Computed values

With DFT-r2SCAN, we obtain for a Zn atom (bonded to 5 O; 3.44 Å from the defect) at an O vacancy (charge +2; the missing O was bonded to 3 In; nearest metals In at 2.5 Å, In at 2.6 Å, In at 3.0 Å, Zn at 3.2 Å and Zn at 3.4 Å) in amorphous In-Ga-Zn oxide (In:Ga:Zn = 3:1:2) (remark: such values missed their lab check; a learned potential made the glass) a ⁶⁷Zn quadrupolar coupling constant C_Q of 8.8 MHz and a quadrupolar asymmetry of 0.16.

With ωB97M-V//r2SCAN+rVV10, we obtain for the ligand transfer F* + SiHCl(CH3)2 → Cl* + SiHF(CH3)2, which hands Cl to a top Al atom (originally bonded to 4 F and 2 O) on amorphous AlOF (1.39 nm² cell) (remark: not checked against measurements; one site of one small amorphous model; the starting site has a lower form) a ΔE_min of the bound states found relative to the separated reactants of -1.49 eV and a reaction energy from the most strongly bound state found to the separated products of 1.40 eV.

With HSE06 ΔSCF on r2SCAN geometries, we obtain for a Ga atom (neighbours O at 1.90, 1.92, 1.94 and 2.05 Å; H at 1.60 Å; nearest metal Ga at 2.80 Å; 1.6 Å from the defect) at two interstitial H from a split H2 (charge 0; as one H on metal and a hydroxyl; the metals nearest to either H are Ga at 1.6 Å, Ga at 2.4 Å, Ga at 2.5 Å, Zn at 2.8 Å and Ga at 3.0 Å) in Ga-Zn-O in the amorphous phase (Ga:Zn at. ratio 5:1) (remark: not checked against measurements; a learned potential made the glass) a Ga 2p BE shift vs. mean Ga BE of the defect-free film of -0.53 eV.

With DFT-PBEsol, we obtain for monoclinic Hf0.5Zr0.5O2, space group P21/c, with Ca on 3.12% and W on 3.12% of cation sites (fully relaxed Hf15Zr15CaWO64 supercell, one special quasi-random structure) a mean static dielectric constant at fixed strain of 20.0, a smallest principal component of the clamped static dielectric tensor of 16.3, an intermediate principal value of the clamped static dielectric tensor of 20.9 and a largest principal static εr at constant strain of 22.8.